Simulation summary

At the r²SCAN+rVV10 level, GeO₂-Al₂O₃ glass (molar ratio 91.3:8.7) (remark: a learned potential made the glass) shows a harmonic heat capacity (500 K) of 0.646 J/(g K) and a harmonic heat capacity (600 K) of 0.676 J/(g K).
According to DFT (r2SCAN), glassy Fe₄₅Co₃₅B₁₅Zr₅ (remark: a learned potential made the glass) has a harmonic heat capacity (100 K) of 0.230 J/(g K), a harmonic heat capacity (150 K) of 0.319 J/(g K), a harmonic heat capacity (200 K) of 0.370 J/(g K), a harmonic heat capacity (250 K) of 0.402 J/(g K), a harmonic heat capacity (300 K) of 0.422 J/(g K) and a harmonic heat capacity (400 K) of 0.445 J/(g K).
At the r²SCAN+rVV10 level, Ge₅₀Se₂₄As₁₇Te₉ glass (remark: a learned potential made the glass) shows a harmonic heat capacity (500 K) of 0.308 J/(g K) and a harmonic heat capacity (600 K) of 0.310 J/(g K).
According to r²SCAN+rVV10, amorphous Y65Zr19Hf10Ta6 oxide (remark: a learned potential made the glass) has a harmonic heat capacity (500 K) of 0.468 J/(g K) and a harmonic heat capacity (600 K) of 0.481 J/(g K).
At the r²SCAN+rVV10 level, Si₀.₅₇Ca₀.₄₃O₀.₉₄N₀.₄₂ glass (remark: a learned potential made the glass) shows a harmonic heat capacity (100 K) of 0.266 J/(g K), a harmonic heat capacity (150 K) of 0.418 J/(g K), a harmonic heat capacity (200 K) of 0.540 J/(g K), a harmonic heat capacity (250 K) of 0.638 J/(g K), a harmonic heat capacity (300 K) of 0.716 J/(g K) and a harmonic heat capacity (400 K) of 0.828 J/(g K).
At the r²SCAN+rVV10 level, Ta₂O₅–Ga₂O₃–HfO₂ glass (50.9 mol% Ta₂O₅, 27.7 mol% Ga₂O₃, 21.4 mol% HfO₂) (remark: a learned potential made the glass) shows a harmonic heat capacity (100 K) of 0.138 J/(g K), a harmonic heat capacity (150 K) of 0.203 J/(g K), a harmonic heat capacity (200 K) of 0.253 J/(g K), a harmonic heat capacity (250 K) of 0.291 J/(g K), a harmonic heat capacity (300 K) of 0.320 J/(g K) and a harmonic heat capacity (400 K) of 0.358 J/(g K).
According to r²SCAN+rVV10, Si₀.₆₂Al₀.₃₈O₁.₅₅N₀.₁₇ glass (remark: a learned potential made the glass) has a harmonic heat capacity (100 K) of 0.241 J/(g K), a harmonic heat capacity (150 K) of 0.401 J/(g K), a harmonic heat capacity (200 K) of 0.539 J/(g K), a harmonic heat capacity (250 K) of 0.655 J/(g K), a harmonic heat capacity (300 K) of 0.750 J/(g K) and a harmonic heat capacity (400 K) of 0.892 J/(g K).
At the r²SCAN+rVV10 level, Si₀.₈₇Zr₀.₁₃O₀.₆₇N₀.₈₉ glass (remark: a learned potential made the glass) shows a harmonic heat capacity (500 K) of 0.844 J/(g K) and a harmonic heat capacity (600 K) of 0.901 J/(g K).
According to r²SCAN+rVV10, Se₄₃As₃₃S₂₄ glass (remark: a learned potential made the glass) has a harmonic heat capacity (100 K) of 0.244 J/(g K), a harmonic heat capacity (150 K) of 0.297 J/(g K), a harmonic heat capacity (200 K) of 0.325 J/(g K), a harmonic heat capacity (250 K) of 0.341 J/(g K), a harmonic heat capacity (300 K) of 0.350 J/(g K) and a harmonic heat capacity (400 K) of 0.361 J/(g K).
According to r²SCAN+rVV10, amorphous In79W13Si8 oxide (remark: a learned potential made the glass) has a harmonic heat capacity (100 K) of 0.166 J/(g K), a harmonic heat capacity (150 K) of 0.237 J/(g K), a harmonic heat capacity (200 K) of 0.290 J/(g K), a harmonic heat capacity (250 K) of 0.330 J/(g K), a harmonic heat capacity (300 K) of 0.360 J/(g K) and a harmonic heat capacity (400 K) of 0.398 J/(g K).
At the r²SCAN+rVV10 level, Al₂O₃–MgO–TiO₂ glass (40.8 mol% Al₂O₃, 29.6 mol% MgO, 29.6 mol% TiO₂) (remark: a learned potential made the glass) shows a harmonic heat capacity (500 K) of 0.967 J/(g K) and a harmonic heat capacity (600 K) of 1.01 J/(g K).
According to r²SCAN+rVV10, amorphous As13Sb10Te53Se24 (remark: a learned potential made the glass) has a harmonic heat capacity (500 K) of 0.227 J/(g K) and a harmonic heat capacity (600 K) of 0.228 J/(g K).
According to DFT (r2SCAN), glassy Ni₈₀P₂₀ (remark: a learned potential made the glass) has a harmonic heat capacity (100 K) of 0.239 J/(g K), a harmonic heat capacity (150 K) of 0.328 J/(g K), a harmonic heat capacity (200 K) of 0.377 J/(g K), a harmonic heat capacity (250 K) of 0.405 J/(g K), a harmonic heat capacity (300 K) of 0.423 J/(g K) and a harmonic heat capacity (400 K) of 0.442 J/(g K).
At the r²SCAN+rVV10 level, HfO₂–TiO₂–Ta₂O₅–ZrO₂ glass (57.8 mol% HfO₂, 23.5 mol% TiO₂, 7 mol% Ta₂O₅, 11.8 mol% ZrO₂) (remark: a learned potential made the glass) shows a harmonic heat capacity (100 K) of 0.131 J/(g K), a harmonic heat capacity (150 K) of 0.200 J/(g K), a harmonic heat capacity (200 K) of 0.255 J/(g K), a harmonic heat capacity (250 K) of 0.297 J/(g K), a harmonic heat capacity (300 K) of 0.328 J/(g K) and a harmonic heat capacity (400 K) of 0.367 J/(g K).
According to r²SCAN+rVV10, ZrO₂-WO₃ glass (molar ratio 83:17) (remark: a learned potential made the glass) has a harmonic heat capacity (100 K) of 0.167 J/(g K), a harmonic heat capacity (150 K) of 0.258 J/(g K), a harmonic heat capacity (200 K) of 0.329 J/(g K), a harmonic heat capacity (250 K) of 0.381 J/(g K), a harmonic heat capacity (300 K) of 0.419 J/(g K) and a harmonic heat capacity (400 K) of 0.468 J/(g K).
According to r²SCAN+rVV10, Te₃₈Se₃₂Ge₃₀ glass (remark: a learned potential made the glass) has a harmonic heat capacity (100 K) of 0.192 J/(g K), a harmonic heat capacity (150 K) of 0.223 J/(g K), a harmonic heat capacity (200 K) of 0.238 J/(g K), a harmonic heat capacity (250 K) of 0.245 J/(g K), a harmonic heat capacity (300 K) of 0.250 J/(g K) and a harmonic heat capacity (400 K) of 0.255 J/(g K).
According to r²SCAN+rVV10, amorphous Ta75La19Zn6 oxide (remark: a learned potential made the glass) has a harmonic heat capacity (100 K) of 0.137 J/(g K), a harmonic heat capacity (150 K) of 0.195 J/(g K), a harmonic heat capacity (200 K) of 0.240 J/(g K), a harmonic heat capacity (250 K) of 0.275 J/(g K), a harmonic heat capacity (300 K) of 0.300 J/(g K) and a harmonic heat capacity (400 K) of 0.334 J/(g K).
According to r²SCAN+rVV10, SnO₂-ZnO-GeO₂ glass (molar ratio 76:13:11) (remark: a learned potential made the glass) has a harmonic heat capacity (100 K) of 0.164 J/(g K), a harmonic heat capacity (150 K) of 0.246 J/(g K), a harmonic heat capacity (200 K) of 0.309 J/(g K), a harmonic heat capacity (250 K) of 0.358 J/(g K), a harmonic heat capacity (300 K) of 0.393 J/(g K) and a harmonic heat capacity (400 K) of 0.439 J/(g K).
At the r²SCAN+rVV10 level, Ta₂O₅–Ga₂O₃–TiO₂ glass (30.4 mol% Ta₂O₅, 29.6 mol% Ga₂O₃, 40 mol% TiO₂) (remark: a learned potential made the glass) shows a harmonic heat capacity (500 K) of 0.474 J/(g K) and a harmonic heat capacity (600 K) of 0.492 J/(g K).
At the r²SCAN+rVV10 level, amorphous Al40Hf36Ta24 oxide (remark: a learned potential made the glass) shows a harmonic heat capacity (500 K) of 0.424 J/(g K) and a harmonic heat capacity (600 K) of 0.442 J/(g K).
At the r²SCAN+rVV10 level, ZrO₂–La₂O₃–TiO₂ glass (62.4 mol% ZrO₂, 15.6 mol% La₂O₃, 22 mol% TiO₂) (remark: a learned potential made the glass) shows a harmonic heat capacity (100 K) of 0.182 J/(g K), a harmonic heat capacity (150 K) of 0.277 J/(g K), a harmonic heat capacity (200 K) of 0.350 J/(g K), a harmonic heat capacity (250 K) of 0.402 J/(g K), a harmonic heat capacity (300 K) of 0.439 J/(g K) and a harmonic heat capacity (400 K) of 0.486 J/(g K).
According to DFT (r2SCAN), glassy Co₇₁Ta₂₀Hf₉ (remark: a learned potential made the glass) has a harmonic heat capacity (500 K) of 0.258 J/(g K) and a harmonic heat capacity (600 K) of 0.260 J/(g K).
According to r²SCAN+rVV10, Se₆₈Ge₁₈Ga₁₄ glass (remark: a learned potential made the glass) has a harmonic heat capacity (100 K) of 0.219 J/(g K), a harmonic heat capacity (150 K) of 0.265 J/(g K), a harmonic heat capacity (200 K) of 0.288 J/(g K), a harmonic heat capacity (250 K) of 0.300 J/(g K), a harmonic heat capacity (300 K) of 0.307 J/(g K) and a harmonic heat capacity (400 K) of 0.315 J/(g K).
According to r²SCAN+rVV10, Te₅₈S₃₇As₅ glass (remark: a learned potential made the glass) has a harmonic heat capacity (100 K) of 0.201 J/(g K), a harmonic heat capacity (150 K) of 0.232 J/(g K), a harmonic heat capacity (200 K) of 0.249 J/(g K), a harmonic heat capacity (250 K) of 0.258 J/(g K), a harmonic heat capacity (300 K) of 0.263 J/(g K) and a harmonic heat capacity (400 K) of 0.269 J/(g K).